First-principles data

N12 run on Cs₂RbK₃At₆ [Cm] finished: energy of mixing from CsK2At3 and CsRb2At3 in the P-3m1 structure = 0.921 meV/atom